Computed values

Crystal, Symmetry, Case, Theory, Remark, Substitution energy [eV]
Bi2AgSe3Cl, #11, "I replacing Cl (ICl), 1 out of 4", PBEsol+D3, doubtful: it includes the strain energy of another functional's geometry, 0.78